DFT results

According to transition-state theory on r²SCAN+rVV10, the reaction O-H* + O-Pd(acac)* → (O)2Pd* + Hacac (later ligand exchange; following O-H* + Pd(acac)2 → O-Pd(acac)* + Hacac; the grafted Pd is bonded to one O and one OH of the surface) on OH-terminated amorphous SiO2 (4.1 OH nm⁻²) (cell area 1.45 nm²) (remark: this method missed its lab check on barriers; may be largely strain; one patch of a glass that a learned potential made; the products lie above the transition state) has a log₁₀ k from the initial state at 100 °C, with k in s⁻¹ of -0.3, a log₁₀ k from the initial state at 200 °C, with k in s⁻¹ of 2.5, a log₁₀ k from the initial state at 300 °C, with k in s⁻¹ of 4.3 and a log₁₀ k from the initial state at 400 °C, with k in s⁻¹ of 5.5.